DFT results

formula & system & method & remark & site fraction with stable q = 0 [%] & site fraction with stable q = +2 [%] \\
\hline
O-site vacancy in 1:1 Ga:Sn amorphous oxide (cation atomic ratio) & 12 sampled sites that can trap electrons, Fermi level at the conduction band minimum & DD-PBE0 & a learned potential made the glass; not checked against measurements & 75 & 25 \\